Calculated properties

At the r2SCAN level, YCoSn2 (space group Cmcm) shows a mean Bader basin volume V_Bader of Y of 16.4 Å3, a mean Bader basin volume V_Bader of Co of 16.4 Å3 and a mean Bader basin volume V_Bader of Sn of 25.0 Å3.
At the r2SCAN+U level, BaHo2CuO5 (space group Pnma) shows an EFG tensor eigenvalue V_zz for Ba of 11.5 ×10²¹ V/m², a η_Q(Ba) of 0.06, a modulus of the barium nuclear quadrupole coupling e²Qq/h of 65.5 MHz, a highest pure quadrupole resonance frequency of barium of 32.8 MHz, an EFG tensor eigenvalue V_zz for Cu of -13.5 ×10²¹ V/m² and a η_Q(Cu) of 0.02.
According to r2SCAN, BaRhZn2 (space group No. 166) has a theoretical band-gap energy of 0.00 eV.
At the r2SCAN level, Hf4CoRh3 (space group I4/mmm) shows a largest sphere-integrated spin magnetisation of 1.62 μB.
According to r2SCAN + spin-orbit coupling, C3H14FGe2InN2O7 (space group No. 2) has a VB spin splitting of 0.00 meV, a coefficient α of the SOC-induced valence-band spin splitting of 0.00 eV Å, a SOC-induced conduction-band spin splitting of 0.00 meV and a linear spin-splitting coefficient of the conduction band of 0.00 eV Å.
According to r2SCAN, CaMg3(CO3)4 (space group R32) has a mean Bader basin volume V_Bader of Ca of 12.1 Å3, a mean Bader basin volume V_Bader of Mg of 4.7 Å3, a mean Bader basin volume V_Bader of C of 2.8 Å3 and a mean Bader basin volume V_Bader of O of 13.8 Å3.
According to r2SCAN, YNi3Ga4 (space group No. 123) has an ε_2^inter(0.5 eV) of 98, an ε_2^inter(0.75 eV) of 51, an ε_2^inter(1 eV) of 26, an ε_2^inter(1.25 eV) of 18, an ε_2^inter(1.5 eV) of 13 and an ε_2^inter(2 eV) of 14.
According to r2SCAN, NbVAu (space group No. 8) has an average volume per atom of 16.3 A^3/atom.
At the r2SCAN level, YbCuSb (space group P63/mmc) shows a nearest-neighbour bond length d(Cu–Sb) of 2.55 angstrom and a nearest-neighbour bond length d(Yb–Cu) of 3.23 angstrom.
According to r2SCAN, Ba4YPd3O12 (space group No. 166) has a magnetization M of 0.05 μ_B/atom.
At the r2SCAN level, BiScMoO6 (space group P-31c) shows a mean Bader basin volume V_Bader of Bi of 17.7 Å3, a mean Bader basin volume V_Bader of Sc of 8.3 Å3, a mean Bader basin volume V_Bader of Mo of 8.5 Å3 and a mean Bader basin volume V_Bader of O of 14.0 Å3.
According to r2SCAN, Cu2ZrGe (space group Cmcm) has an ε_2^inter(0.5 eV) of 18, an ε_2^inter(0.75 eV) of 26, an ε_2^inter(1 eV) of 31, an ε_2^inter(1.25 eV) of 25, an ε_2^inter(1.5 eV) of 27 and an ε_2^inter(2 eV) of 23.